First-principles data

orthorhombic HfSnS2Te2 (Imma, #74); r²SCAN; near-Fermi-level density of states (DOS, window half-width ≈ 0.4 eV) 0.261 states/eV per atom
TiNbMo14 (Cmmm), +3% uniaxial strain along [001]; GGA-PBEsol; near-Fermi-level density of states (DOS, window half-width ≈ 0.4 eV) 0.603 states/eV per atom; uniaxial stress (tension positive) 8.054 GPa
hexagonal scandium cobalt iridium boride (Sc2Co3Ir3B4) (P6/mmm, #191), +3.38% shear strain between [1-100] and [0001]; mBEEF; near-Fermi-level density of states (DOS, window half-width ≈ 0.4 eV) 0.374 states/eV per atom; spin polarisation near the Fermi level 25.48 %; max. atomic spin moment ms 0.691 μB
rhombohedral Ga7N3As4 (R3m, #160); DFT-LDA; near-Fermi-level density of states (DOS, window half-width ≈ 0.4 eV) 0.076 states/eV per atom
HfTiAg10 (I4/mmm); BEEF-vdW; near-Fermi-level density of states (DOS, window half-width ≈ 0.4 eV) 0.581 states/eV per atom
MoTi2SnS8 (P3m1); r2SCAN-L; near-Fermi-level density of states (DOS, window half-width ≈ 0.4 eV) 0.300 states/eV per atom
VSiC2 (P3m1), +1% uniaxial strain along [11-20]; DFT-LDA; near-Fermi-level density of states (DOS, window half-width ≈ 0.4 eV) 0.400 states/eV per atom
orthorhombic La2Fe4AsPN2 (Amm2, #38), spins ferromagnetic; HSE (remark: doubtful: it relaxed to a cell whose proportions differ from the given one's by over 8%); near-Fermi-level density of states (DOS, window half-width ≈ 0.4 eV) 0.177 states/eV per atom; spin polarisation near the Fermi level -68.27 %; max. atomic spin moment ms 3.251 μB
monoclinic intermetallic WMoRuCo5 (C2, #5); optPBE-vdW; near-Fermi-level density of states (DOS, window half-width ≈ 0.4 eV) 0.918 states/eV per atom
rhombohedral intermetallic YZrTiNi9 (R3m, #160), -2% biaxial strain in the (0001) plane; GGA-PBEsol; near-Fermi-level density of states (DOS, window half-width ≈ 0.4 eV) 1.049 states/eV per atom; total energy per atom referenced to zero strain 11.82 meV/atom; mean biaxial stress (tension positive) -7.762 GPa
Y2Cu4Bi5 (I4/mmm); GGA-PBEsol; near-Fermi-level density of states (DOS, window half-width ≈ 0.4 eV) 0.340 states/eV per atom; elastic constant C11 115.8 GPa; elastic constant C12 53.21 GPa; elastic constant C13 56.40 GPa; elastic constant C33 90.35 GPa; elastic constant C44 -3.19 GPa
Sr2Fe3O5 (Cmmm), spins alternating (100) planes; r²SCAN; near-Fermi-level density of states (DOS, window half-width ≈ 0.4 eV) 0.268 states/eV per atom; max. atomic spin moment ms 3.531 μB; energy difference E − E(FM start) 21.57 meV per Fe atom
cubic intermetallic CrPd12 (Im-3, #204); HSE (remark: not the ground state); near-Fermi-level density of states (DOS, window half-width ≈ 0.4 eV) 0.780 states/eV per atom; spin polarisation near the Fermi level 57.03 %; max. atomic spin moment ms 3.260 μB
monoclinic hafnium zirconium molybdenum selenide (Hf2ZrMoSe8) (C2/m, #12); BEEF-vdW; near-Fermi-level density of states (DOS, window half-width ≈ 0.4 eV) 0.390 states/eV per atom; spin polarisation near the Fermi level 32.99 %; max. atomic spin moment ms 1.271 μB
Nb2NiAl3 (P63/mmc), +1.2% biaxial strain in the (10-10) plane; GGA-PBEsol; near-Fermi-level density of states (DOS, window half-width ≈ 0.4 eV) 0.507 states/eV per atom; total energy per atom referenced to zero strain 4.525 meV/atom; mean biaxial stress (tension positive) 4.227 GPa
CrMoP2 (P-6m2), P-6m2 order with 12% unlike pairs; GGA-PBEsol; near-Fermi-level density of states (DOS, window half-width ≈ 0.4 eV) 0.529 states/eV per atom